Compound & Case & Method & Remark & Ga 2p core-level binding energy shift relative to the Ga average in the defect-free film [eV] \\
\hline
amorphous Ga-Zn oxide (Ga:Zn = 2:1) & Ga atom (with a share of the trapped electrons; neighbours O at 1.87, 1.89 and 1.94 Å; nearest metal Ga at 2.67 Å; 1.43 Å from the defect) at an O vacancy (charge 0; the missing O was bonded to 2 Ga and 1 Zn; nearest metals Ga at 1.4 Å, Ga at 1.7 Å, Zn at 2.1 Å, Ga at 3.5 Å and Ga at 3.8 Å) & HSE06 ΔSCF on r2SCAN geometries & not checked against measurements; a learned potential made the glass & -0.35 \\